DFT results

We ran PBEsol+D3 on InAlSb2 (I-42d) (remark: doubtful: it includes the strain energy of another functional's geometry) and found that its ΔE relative to P-4m2 is -10.27 meV per atom. We ran LDA on chalcopyrite In0.5Ga0.5P and found that its ΔE relative to P-4m2 is -13.48 meV per atom.